First-principles data

Crystal  Case  Method  Remark  Impurity segregation energy at the preferred site with respect to an interstitial position in bulk Mo (negative = exothermic) [eV]
oxygen at the Σ3 (110) twist boundary in body-centered cubic molybdenum  one segregated atom for every 0.84 nm² of boundary  DFT-PBEsol  the same calculation in r2SCAN missed its lab check  -1.41